Computed values

compound	symmetry	case	theory	remark	calculated widest gap near the Fermi level [eV]	calculated gap between filled and empty levels [eV]
Y$_{6}$ScInN$_{8}$	P2/m, #10	P on the N site (site 3 of 4), 1 of 16 replaced	optB88-vdW	-	0.506	0.506
cubic CsYbBr3	Pm-3m	I substituting for Br, 1 in 24	HSE06	doubtful	2.925	2.925